Simulation summary

Calculations on an N dangling-bond site backed by two Si with H added, close to the Si3N4/polar-GaN interfaces (depth 5.3 Å in a-Si3N4 from interface 1 with the Ga face (0001) of GaN) with DFT (r2SCAN) (remark: one site in one model; a lower structure may be missing; a form with H as a separate proton is probably lower; not checked against measurements) yield a binding energy E_b referenced to an isolated H atom, positive for a bound state, with the defect charge unchanged at 0 of 4.36 eV and an E_bind(H) (relative to the isolated atom, ε_F at the VBM of GaN, positive if exothermic) of 3.36 eV.
Calculations on near-interface N_O plus H in an a-SiO2/a-InGaZnO4 stack (depth in a-InGaZnO4 = 1.3 Å, relative to interface 1) with DFT (r2SCAN) (remark: one site in one model; includes a wider rearrangement of the stack; the passivant doesn't stay bonded at the defect; its depth differs with its charge; not checked against measurements) yield a binding energy E_b referenced to an isolated H atom, positive for a bound state, with the defect charge unchanged at +2 of 4.19 eV.
Calculations on the H-decorated V_N near the interface between Al2O3 and GaN(0001) (Al2O3/GaN interface 2, nitrogen-polar (000-1) orientation of the GaN, 0.9 Å into the GaN) with hybrid DFT (HSE06) (remark: one site in one model; the passivant doesn't stay bonded at the defect; an unsure charge correction; not checked against measurements) yield a binding energy E_b referenced to an isolated H atom, positive for a bound state, with the defect charge unchanged at +2 of 3.59 eV.
With HISS, we obtain for C on O's site with added H near the interface of amorphous Al2O3 on β-Ga2O3(-201) (β-Ga2O3, 0.8 Å from interface 1) (remark: one site in one model; the defect moves or rebonds away from this site; the passivant doesn't stay bonded at the defect; an unsure charge correction; not checked against measurements) a binding energy E_b referenced to an isolated H atom, positive for a bound state, with the defect charge unchanged at +6 of 1.22 eV, a binding energy (positive if bound) relative to a free H atom (Fermi level at the VBM of β-Ga2O3) of 5.83 eV and a binding energy (positive if bound) relative to a free H atom (Fermi level at mid-gap of β-Ga2O3) of 3.15 eV.
Calculations on B on Si's site with added H near the interface of pseudomorphic Si0.75Ge0.25 on Si(001) (0.7 Å deep in Si0.75Ge0.25, measured from interface 1) with hybrid DFT (HSE06) (remark: one site in one model; the passivant doesn't stay bonded at the defect; not checked against measurements) yield a binding energy E_b referenced to an isolated H atom, positive for a bound state, with the defect charge unchanged at -1 of 0.32 eV.
Calculations on a vacant Ga site with added H near the interface between amorphous HfO2 and the amorphous InGaZnO4 beneath it (depth in a-InGaZnO4 = 1.0 Å, relative to interface 1) with DFT (r2SCAN) (remark: one site in one model; includes a wider rearrangement of the stack; an unsure charge correction; a broken-symmetry spin state; its depth differs with its charge; not checked against measurements) yield a binding energy E_b referenced to an isolated H atom, positive for a bound state, with the defect charge unchanged at +1 of 5.71 eV.
With DFT (r2SCAN), we obtain for In on Si's site with added H near the interface of SiO2 on Si(001) (model 3) (3.4 Å into the Si from interface 1) (remark: one site in one model; not checked against measurements) a hydrogen binding energy referenced to the free atom for a Fermi level at the silicon valence band edge (positive when bound) of 2.44 eV, a BE relative to gas-phase atomic H (E_F = (E_C + E_V)/2 of Si, positive = favorable binding) of 2.06 eV and an E_bind (isolated H atom reference, E_F = E_CBM(Si), > 0 if bound) of 1.68 eV.
Calculations on near-interface W_Zn plus H in an a-HfO2/a-InGaZn4O7 stack (depth in a-HfO2 = 0.3 Å, relative to interface 1) with hybrid DFT (HSE06) (remark: one site in one model; includes a wider rearrangement of the stack; not checked against measurements) yield a binding energy E_b referenced to an isolated H atom, positive for a bound state, with the defect charge unchanged at +3 of 1.37 eV and a binding energy E_b referenced to an isolated H atom, positive for a bound state, with the defect charge unchanged at +2 of 1.70 eV.